DFT results

Crystal	Space group	Functional	Result	experiment
Ba3TiO5	I4/mcm	r²SCAN+rVV10	crystal density 5.74 g/cm^3; decomposition energy (negative if stable) -8 meV atom⁻¹; cohesive energy 6.11 eV/atom	-
CaPdPb	Pnma	r2SCAN	crystal density 8.23 g/cm^3; decomposition energy (negative if stable) -43 meV atom⁻¹; cohesive energy 3.70 eV/atom; density of states at the Fermi level 0.43 per eV per atom	-
VBO4	I-4	r2SCAN	crystal density 2.48 g/cm^3; decomposition energy (negative if stable) 17 meV atom⁻¹; cohesive energy 6.19 eV/atom	-
YbCoB5O10	P2_1/c	r²SCAN+U	crystal density 4.92 g/cm^3; decomposition energy (negative if stable) 2 meV atom⁻¹	YbCoB5O10 (monoclinic, P21/m): density 4.88 g/cm³ (calculated from X-ray cell, X-ray diffraction)
chalcopyrite AGS	I-42d	r²SCAN+rVV10	crystal density 4.73 g/cm^3; decomposition energy (negative if stable) -61 meV atom⁻¹; cohesive energy 3.71 eV/atom	density 4.7 g/cm³ (chalcopyrite, 298 K)
Zn8Te7S	F-43m	r2SCAN	crystal density 5.49 g/cm^3; decomposition energy (negative if stable) 30 meV atom⁻¹; cohesive energy 2.50 eV/atom	-
LiIrAl2	Fm-3m	r2SCAN	crystal density 7.79 g/cm^3; decomposition energy (negative if stable) -29 meV atom⁻¹; cohesive energy 4.75 eV/atom; density of states at the Fermi level 0.37 per eV per atom	-
Rh3Zn2Ga	Cmmm	r2SCAN	crystal density 10.57 g/cm^3; decomposition energy (negative if stable) 1 meV atom⁻¹; cohesive energy 4.29 eV/atom; density of states at the Fermi level 0.32 per eV per atom	-
B2 cadmium monoxide	-	r2SCAN	crystal density 8.84 g/cm^3; decomposition energy (negative if stable) 424 meV atom⁻¹; cohesive energy 2.77 eV/atom; density of states at the Fermi level 0.06 per eV per atom	CdO (Fm-3m): density 8.15 g/cm³ (293 K, crystalline); CdO (rocksalt, Fm-3m): cohesive energy 3.2 eV per atom
YAl16Sb15O48	R3	optB86b-vdW	crystal density 4.65 g/cm^3; decomposition energy (negative if stable) 46 meV atom⁻¹	-
La2Au3Ge	Fmmm	r2SCAN	crystal density 10.82 g/cm^3; decomposition energy (negative if stable) 19 meV atom⁻¹; cohesive energy 4.57 eV/atom; density of states at the Fermi level 0.56 per eV per atom	-
Ca2Zn3Ge	P-6m2	r²SCAN+rVV10	crystal density 4.61 g/cm^3; decomposition energy (negative if stable) 52 meV atom⁻¹; cohesive energy 2.67 eV/atom; density of states at the Fermi level 0.45 per eV per atom	-
BaIr	R-3m	r2SCAN	crystal density 7.46 g/cm^3; decomposition energy (negative if stable) 9 meV atom⁻¹; cohesive energy 4.89 eV/atom; density of states at the Fermi level 0.68 per eV per atom	-
Sn15TaTe16	R3m	r²SCAN+rVV10	crystal density 6.63 g/cm^3; decomposition energy (negative if stable) 75 meV atom⁻¹; cohesive energy 3.35 eV/atom; density of states at the Fermi level 0.06 per eV per atom	-
GaMoO2	P2/c	r²SCAN+rVV10	crystal density 7.24 g/cm^3; decomposition energy (negative if stable) 263 meV atom⁻¹; cohesive energy 5.18 eV/atom; density of states at the Fermi level 0.16 per eV per atom	-
InSbSe	Pm	r2SCAN	crystal density 4.99 g/cm^3; decomposition energy (negative if stable) 8 meV atom⁻¹; cohesive energy 2.93 eV/atom	-